{"compound": "Al1 Ga1 Rh2", "space_group": "#225", "system": "1 + 1 superlattice", "method": "PET-MAD-S 1.6 (machine-learned potential)", "shear modulus (Hill average) [GPa]": 88.20, "Young's modulus (Hill average) [GPa]": 227.8, "Poisson's ratio (Hill average)": 0.291, "longitudinal speed of sound in a polycrystal [km/s]": 5.638, "transverse speed of sound in a polycrystal [km/s]": 3.059, "elastic Debye temperature [K]": 428.6}
{"compound": "Hf2CuPd", "space_group": "P21/m", "system": "2 + 2 superlattice", "method": "PET-OMAD-S (machine-learned potential)", "shear modulus (Hill average) [GPa]": 59.32, "Young's modulus (Hill average) [GPa]": 155.1, "Poisson's ratio (Hill average)": 0.307, "longitudinal speed of sound in a polycrystal [km/s]": 4.080, "transverse speed of sound in a polycrystal [km/s]": 2.151, "elastic Debye temperature [K]": 278.1}
{"compound": "TaPd5", "space_group": "C2/m", "method": "PET-OMAD-S (machine-learned potential)", "shear modulus (Hill average) [GPa]": 84.13, "Young's modulus (Hill average) [GPa]": 222.4, "highest zone-centre vibration of the computed cell [cm⁻¹]": 216.4, "Poisson's ratio (Hill average)": 0.322, "longitudinal speed of sound in a polycrystal [km/s]": 4.899, "transverse speed of sound in a polycrystal [km/s]": 2.512}
{"compound": "Fe1 Li1 Nb1 Pb1", "space_group": "#216", "method": "SevenNet-0+D3(BJ) (machine-learned potential)", "shear modulus (Hill average) [GPa]": 43.57, "Young's modulus (Hill average) [GPa]": 119.9, "elastic constant C11 [GPa]": 212.6, "elastic constant C12 [GPa]": 135.2, "elastic constant C44 [GPa]": 47.15, "highest zone-centre vibration of the computed cell [cm⁻¹]": 437.8}
{"compound": "Cu1 In1 S1 Se1", "space_group": "#6", "system": "2 + 2 superlattice", "method": "r2SCAN meta-GGA", "shear modulus (Hill average) [GPa]": 25.14, "Young's modulus (Hill average) [GPa]": 67.08, "Poisson's ratio (Hill average)": 0.334, "longitudinal speed of sound in a polycrystal [km/s]": 4.378, "transverse speed of sound in a polycrystal [km/s]": 2.186, "elastic Debye temperature [K]": 257.4}
{"compound": "B1 C1 Sc4", "space_group": "#115", "system": "2 + 2 superlattice", "method": "PET-MAD-S 1.6 (machine-learned potential)", "shear modulus (Hill average) [GPa]": 39.07, "Young's modulus (Hill average) [GPa]": 94.24, "Poisson's ratio (Hill average)": 0.206, "longitudinal speed of sound in a polycrystal [km/s]": 5.953, "transverse speed of sound in a polycrystal [km/s]": 3.622, "elastic Debye temperature [K]": 447.8}
{"compound": "Mo1 Pt2", "space_group": "#139", "method": "EAM (force field)", "shear modulus (Hill average) [GPa]": 43.07, "Young's modulus (Hill average) [GPa]": 121.1, "elastic constant C11 [GPa]": 278.5, "elastic constant C12 [GPa]": 159.2, "elastic constant C13 [GPa]": 202.3, "elastic constant C33 [GPa]": 239.4}
{"compound": "Nb1 Pt3", "space_group": "#139", "method": "PET-MAD-S 1.6 (machine-learned potential)", "shear modulus (Hill average) [GPa]": 108.7, "Young's modulus (Hill average) [GPa]": 278.1, "elastic constant C11 [GPa]": 312.4, "elastic constant C12 [GPa]": 163.6, "elastic constant C13 [GPa]": 146.2, "elastic constant C33 [GPa]": 351.9}